{"formula": "a regular In-O bond near the interface of amorphous SiO2 on amorphous InGaZnO4 (model 2)", "case": "0.4 Å into the amorphous SiO2 from interface 1, total charge 0, reaction: among the atoms of In-O + H2, a step that breaks H-H and forms In-H and O-H", "xc": "HISS", "remark": "one path at one site in one model; a more direct path may be much lower; not checked against measurements", "ΔE_TS vs. neutral site + H₂(g) [eV]": 1.82}
{"formula": "V_O near the a-HfO₂/a-InGaZnO₄ interface", "case": "0.1 Å into the amorphous InGaZnO4 from interface 2, total charge 0, reaction: the O vacancy + H2 → 2 H on its cations", "xc": "RPBE", "remark": "one path at one site in one model; not checked against measurements", "ΔE_TS vs. neutral site + H₂(g) [eV]": 1.25, "energy of the final state with respect to the neutral site plus free H₂ [eV]": 1.06}
{"formula": "V_O near the a-Al₂O₃/a-InGa₃Zn₂O₈ interface", "case": "0.8 Å into the amorphous InGa3Zn2O8 from interface 2, total charge 0, reaction: the O vacancy + H2 → 2 H on its cations", "xc": "RPBE", "remark": "one path at one site in one model; not checked against measurements", "ΔE_TS vs. neutral site + H₂(g) [eV]": 1.30, "energy of the final state with respect to the neutral site plus free H₂ [eV]": 0.10}
{"formula": "an O vacancy near the interface of orthorhombic HfO2(100) on amorphous SiO2", "case": "0.7 Å into the orthorhombic HfO2 from interface 1, total charge 0, reaction: among the atoms of the O vacancy + H2, a step that breaks O-Si and forms Hf-O and Hf-H", "xc": "RPBE", "remark": "one path at one site in one model; a more direct path may be much lower; a doubtful saddle; no saddle lies above both ends; not checked against measurements", "ΔE_TS vs. neutral site + H₂(g) [eV]": 0.16}
{"formula": "an O vacancy near the interface of Al2O3 on Ge(001)", "case": "0.4 Å into the amorphous Al2O3 from interface 1, the upper (001) face of Ge against Al2O3, total charge 0, reaction: among the atoms of the O vacancy + H2, a step that breaks Ge-H, Ge-H and Al-O and forms Ge-H, Ge-H, Ge-O, O-Al, Al-O and Al-H", "xc": "HISS", "remark": "one path at one site in one model; a more direct path may be much lower; not checked against measurements", "ΔE_TS vs. neutral site + H₂(g) [eV]": 1.95}
{"formula": "regular B-N bond near the interface of h-BN on monolayer MoS2", "case": "1.8 Å into the h-BN from interface 1, total charge 0, reaction: among the atoms of B-N + H2, a step that breaks H-H and forms B-H and N-H", "xc": "r²SCAN+rVV10", "remark": "one path at one site in one model; a more direct path may be much lower; an end point may not be fully relaxed; may include a change elsewhere in the stack; not checked against measurements", "ΔE_TS vs. neutral site + H₂(g) [eV]": 2.64}
{"formula": "an O vacancy near the interface of amorphous Al2O3 on amorphous InGaZnO4", "case": "6.4 Å into the amorphous InGaZnO4 from interface 1, total charge 0, reaction: the O vacancy + H2 → 2 H on its cations", "xc": "r2SCAN", "remark": "one path at one site in one model; an end point may not be fully relaxed; more than one step, with one saddle converged; not checked against measurements", "ΔE_TS vs. neutral site + H₂(g) [eV]": 1.92}
{"formula": "regular Si-Ge bond near the interface of SiO2 on Ge(001)", "case": "0.2 Å into the amorphous SiO2 from interface 2, total charge 0, reaction: Si-Ge + H2 → Si-H + H-Ge", "xc": "HSE06", "remark": "one path at one site in one model; not checked against measurements", "ΔE_TS vs. neutral site + H₂(g) [eV]": 2.28, "energy of the final state with respect to the neutral site plus free H₂ [eV]": 0.98}
{"formula": "normally bonded Si-Si pair near the interface between SiO₂ and the (001) face of Si₀.₇₅Ge₀.₂₅ constrained to the Si in-plane lattice parameter", "case": "1.6 Å into the Si0.75Ge0.25 from interface 1, total charge 0, reaction: Si-Si + H2 → Si-H + H-Si", "xc": "RPBE", "remark": "one path at one site in one model; not checked against measurements", "ΔE_TS vs. neutral site + H₂(g) [eV]": 2.52, "energy of the final state with respect to the neutral site plus free H₂ [eV]": 1.15}
{"formula": "a regular Zn-O bond near the interface of amorphous Al2O3 on amorphous In3GaZn2O8", "case": "0.6 Å into the amorphous In3GaZn2O8 from interface 2, total charge 0, reaction: Zn-O + H2 → Zn-H + H-O", "xc": "HSE06", "remark": "one path at one site in one model; may include a change elsewhere in the stack; not checked against measurements", "ΔE_TS vs. neutral site + H₂(g) [eV]": 1.87, "energy of the final state with respect to the neutral site plus free H₂ [eV]": 0.70}
{"formula": "V_O near the a-HfO₂/a-Al₂O₃ interface", "case": "0.9 Å into the amorphous HfO2 from interface 1, total charge 0, reaction: among the atoms of the O vacancy + H2, a step that breaks Hf-H, Hf-H and Al-H and forms Hf-H, Hf-H and Al-H", "xc": "r²SCAN+rVV10", "remark": "one path at one site in one model; a more direct path may be much lower; not checked against measurements", "ΔE_TS vs. neutral site + H₂(g) [eV]": 0.80}
{"formula": "an O vacancy near the interface of amorphous HfO2 on amorphous InGaZn4O7", "case": "1.8 Å into the amorphous InGaZn4O7 from interface 1, total charge 0, reaction: the O vacancy + H2 → 2 H on its cations", "xc": "r2SCAN", "remark": "one path at one site in one model; more than one step, with one saddle converged; not checked against measurements", "ΔE_TS vs. neutral site + H₂(g) [eV]": 1.41}